Calculated properties

Within PBEsol, a single ruthenium adatom on Cu(111) whose surface layer is a quarter Ni (remark: the same calculation in r2SCAN+rVV10 missed its lab check on metal adatoms; the added element's arrangement is assumed) is found to have a ΔE_ads from the free atom (negative = exothermic) of -4.365 eV.
a single C adatom supported on a WSe2 monolayer sheet was studied in r²SCAN+rVV10 (remark: not checked against measurements; the adatom is metastable, as it's lower once it enters or rearranges the surface), where its ΔE_ads from the free atom (negative = exothermic) equals -3.949 eV.
a single Ni adatom on monolayer MoS2 under 1.5% of biaxial tension was studied in PBEsol (remark: the same calculation in r2SCAN+rVV10 missed its lab check on metal adatoms), where its ΔE_ads from the free atom (negative = exothermic) equals -4.099 eV.
Within RPBE, a single Mo adatom on one layer of pseudomorphic Ag on Pt(111) (remark: the same calculation in r2SCAN+rVV10 missed its lab check on metal adatoms; the added element's arrangement is assumed) is found to have a ΔE_ads from the free atom (negative = exothermic) of -1.631 eV.
a single copper adatom on Mo(110) whose surface layer is a quarter Pd was studied in RPBE (remark: the same calculation in r2SCAN+rVV10 missed its lab check on metal adatoms; the added element's arrangement is assumed), where its ΔE_ads from the free atom (negative = exothermic) equals -2.892 eV.
Within r²SCAN+rVV10, the Mo monomer on a monolayer of Ta strained pseudomorphically to W(110) (remark: this method missed its lab check on metal adatoms; the added element's arrangement is assumed) is found to have a ΔE_ads from the free atom (negative = exothermic) of -4.244 eV.
Within RPBE, one Al adatom on H-terminated Ru(0001) with H in every fcc hollow (remark: the same calculation in r2SCAN+rVV10 missed its lab check on metal adatoms) is found to have a ΔE_ads from the free atom (negative = exothermic) of -2.336 eV.
Within HSE06+D3(BJ)//r²SCAN+rVV10, a single Ir adatom on Si(111), with one F on each top Si atom (remark: the same calculation in r2SCAN+rVV10 missed its lab check on metal adatoms; it lies within the top layers, so is no ordinary adatom; may depend on the cell and k-mesh; an idealized termination) is found to have a ΔE_ads from the free atom (negative = exothermic) of -5.528 eV.
Within r²SCAN+rVV10, a lone Ir adatom on an Pd-doped Ir(111) surface (1/4 of top-layer sites substituted) (remark: this method missed its lab check on metal adatoms; the added element's arrangement is assumed) is found to have a ΔE_ads from the free atom (negative = exothermic) of -5.847 eV.
a single Mg adatom on graphene was studied in rev-vdW-DF2 (remark: the same calculation in r2SCAN+rVV10 missed its lab check on metal adatoms), where its ΔE_ads from the free atom (negative = exothermic) equals -0.154 eV.
a single H adatom on clean tetragonal W2N(001) (β-Mo2N structure) was studied in r²SCAN+rVV10 (remark: not checked against measurements; the slab's magnetism may be an artefact; the surface is metastable, as it has a lower form), where its ΔE_ads from the free atom (negative = exothermic) equals -3.079 eV.
Within PBEsol, a single Zn adatom on bare α-quartz SiO2(0001), closed by siloxane bridges (remark: the same calculation in r2SCAN+rVV10 missed its lab check on metal adatoms) is found to have a ΔE_ads from the free atom (negative = exothermic) of -0.020 eV.
a single Ru adatom on clean ZrN(100) was studied in rev-vdW-DF2 (remark: the same calculation in r2SCAN+rVV10 missed its lab check on metal adatoms; the program warned about an electronic state), where its ΔE_ads from the free atom (negative = exothermic) equals -4.991 eV.
Within RPBE, a single Ir adatom on Ti(0001) (remark: the same calculation in r2SCAN+rVV10 missed its lab check on metal adatoms) is found to have a ΔE_ads from the free atom (negative = exothermic) of -7.667 eV.
Within r²SCAN+rVV10, a single molybdenum adatom on Co(0001) whose surface layer is a quarter Sb (remark: this method missed its lab check on metal adatoms; the adatom is metastable, as it's lower once it enters or rearranges the surface; the added element's arrangement is assumed) is found to have a ΔE_ads from the free atom (negative = exothermic) of -3.076 eV.
Within PBEsol, a single Mo adatom on Ta(110) with Cu in a quarter of its top layer (remark: the same calculation in r2SCAN+rVV10 missed its lab check on metal adatoms; the added element's arrangement is assumed) is found to have a ΔE_ads from the free atom (negative = exothermic) of -5.712 eV.